bare anatase TiO2(101), surface Ti atom (bonded to 5 O, and to O of the adsorbate; 0.7 Å below the adsorbate-free surface's top heavy atom) beside intact adsorbed SiMe3(OMe), coverage 0.86 per nm²
functional: r²SCAN on r²SCAN+rVV10 geometries
net Bader charge of the titanium atom in the ground state: 2.31 e